DFT results

strontium palladium oxide (Sr₃Pd₂O₆) in C2/c, No. 15 was studied in r²SCAN, where its shear modulus equals 53.2 GPa, its Young's modulus equals 137 GPa, its Poisson ratio equals 0.29, its density equals 6.12 g/cm³, its hydrostatic bulk modulus equals 107 GPa and its universal anisotropy index equals 0.21. intermetallic YRhCu₄ in F4̄3m, No. 216 was studied in r²SCAN, where its wavelength (dip in reflectance) equals 640 nm and its reflectance (dip in reflectance) equals 54 %.